DFT results

* otherwise H-terminated Si(111), reaction SiHCl3(g) → SiCl3* + H* (dissociative adsorption) at two neighbouring top atoms (bare Si and bare Si), 1.15 nm² cell: transition-state theory on RPBE//r2SCAN+rVV10 (remark: r2SCAN+rVV10 missed its lab check on barriers) log10 of the reaction rate per free site in s⁻¹ from the gas at 1 Torr and 400 °C -2.0, log10 of the reaction rate per free site in s⁻¹ from the gas at 1 Torr and 600 °C -1.1, log10 of the reaction rate per free site in s⁻¹ from the gas at 1 Torr and 800 °C -0.4, log10 of the reaction rate per free site in s⁻¹ from the gas at 1 Torr and 1000 °C 0.0
* amorphous SiO2 with 4.1 OH groups per square nanometer, reaction O-SiCl3* + H2O → O-SiCl2(OH)* + HCl (co-reactant's ligand exchange; following O-H* + SiCl4 → O-SiCl3* + HCl; the grafted Si is bonded to one O of the surface), 1.45 nm² cell: transition-state theory on RPBE//r2SCAN+rVV10 (remark: r2SCAN+rVV10 missed its lab check on barriers; a higher saddle may lie on the way; one patch of a glass that a learned potential made) log10 of the reaction rate per free site in s⁻¹ from the gas at 1 Torr and 100 °C -11.0, log10 of the reaction rate per free site in s⁻¹ from the gas at 1 Torr and 200 °C -8.5, log10 of the reaction rate per free site in s⁻¹ from the gas at 1 Torr and 300 °C -6.9, log10 of the reaction rate per free site in s⁻¹ from the gas at 1 Torr and 400 °C -5.8, base-10 logarithm of the rate constant (s⁻¹) at 100 °C, with the adsorbed state as the initial state -4.4, base-10 logarithm of the rate constant (s⁻¹) at 200 °C, with the adsorbed state as the initial state -1.3
* Si0.5Ge0.5(100) 2×1 with a single H bonded to each dimer atom, etch step (*Ge)2(*SiH)GeH + HF(g) → (*Ge)2(*SiH)GeF + H2(g) (HF replacing H), 1.22 nm² cell: transition-state theory on rev-vdW-DF2//r2SCAN+rVV10 (remark: r2SCAN+rVV10 missed its lab check on barriers; a lower path may exist; one random arrangement of the alloy) log10 of the reaction rate per free site (s⁻¹) from the gas at 1 Torr and 25 °C -14.6, log10 of the reaction rate per free site (s⁻¹) from the gas at 1 Torr and 250 °C -6.7, log10 of the reaction rate per free site (s⁻¹) from the gas at 1 Torr and 600 °C -2.4, base-10 logarithm of the forward rate constant in s⁻¹ at 25 °C, with the adsorbed state as the initial state -8.4, base-10 logarithm of the forward rate constant in s⁻¹ at 250 °C, with the adsorbed state as the initial state 0.5